When a vacancy of Hf in monoclinic HfO2 (P21/c) (net spin 0 μB at charge 0 and 1 μB at charge -1) is calculated with hybrid DFT (HSE06) (remark: a lower electronic state was found; one vibration describes it poorly; such values missed their lab check), the S (q = 0, from the q = -1 geometry) is 37, the effective vibrational energy ħΩ of the charge 0 state along the 0/-1 configuration coordinate is 63 meV, the S (q = -1, from the q = 0 geometry) is 130 and the effective vibrational energy ħΩ of the charge -1 state along the 0/-1 configuration coordinate is 28 meV. We ran hybrid DFT (HSE06) on Zn on Si's site in α-quartz SiO2 (P3221) (net spin 1 μB at charge +1 and 0 μB at charge 0, in a metastable form at charge +1) (remark: it has rearranged away from the named sites; the same atoms are lower as another defect; one vibration describes it poorly; such values missed their lab check) and found that its S (q = +1, from the q = 0 geometry) is 40, its effective vibrational energy ħΩ of the charge +1 state along the +1/0 configuration coordinate is 18 meV, its S (q = 0, from the q = +1 geometry) is 94, its effective vibrational energy ħΩ of the charge 0 state along the +1/0 configuration coordinate is 15 meV and its emission linewidth at 0 K for electron capture by the +1 charge state is 0.56 eV. We ran hybrid DFT (HSE06) on Sb incorporated on the Ga sublattice in hexagonal gallium nitride (total magnetic moment 1 μB for q = +1 and 0 μB for q = 0) (remark: one vibration describes it poorly; such values missed their lab check) and found that its S (q = +1, from the q = 0 geometry) is 39, its effective vibrational energy ħΩ of the charge +1 state along the +1/0 configuration coordinate is 33 meV, its S (q = 0, from the q = +1 geometry) is 19, its effective vibrational energy ħΩ of the charge 0 state along the +1/0 configuration coordinate is 31 meV and its luminescence band width at 0 K for capture of a hole by the defect with charge 0 is 0.47 eV. When a H interstitial defect paired with B incorporated on the Si sublattice in beta-silicon nitride (net magnetization 0 μB (q = 0), 1 μB (q = -1), metastable geometry for q = -1) is calculated with DD-r2SCAN (remark: it has rearranged away from the named sites; one charge is never the lowest (negative U); one vibration describes it poorly; such values missed their lab check), the S (q = 0, from the q = -1 geometry) is 16, the effective vibrational energy ħΩ of the charge 0 state along the 0/-1 configuration coordinate is 100 meV, the S (q = -1, from the q = 0 geometry) is 11, the effective vibrational energy ħΩ of the charge -1 state along the 0/-1 configuration coordinate is 106 meV and the luminescence band width at 0 K for capture of a hole by the defect with charge -1 is 0.69 eV. We ran HISS on a H interstitial defect paired with Sn incorporated on the Ga sublattice in IGZO (No. 10) (no cation disorder, net spin moment 1 μB in charge state +1 and 0 μB in charge state 0, charge state 0 being a metastable configuration) (remark: one charge is never the lowest (negative U); the pair isn't bound at some charges; one vibration describes it poorly; such values missed their lab check) and found that its S (q = +1, from the q = 0 geometry) is 63, its effective vibrational energy ħΩ of the charge +1 state along the +1/0 configuration coordinate is 22 meV, its effective vibrational energy ħΩ of the charge 0 state along the +1/0 configuration coordinate is 26 meV and its luminescence band width at 0 K for capture of a hole by the defect with charge 0 is 0.44 eV.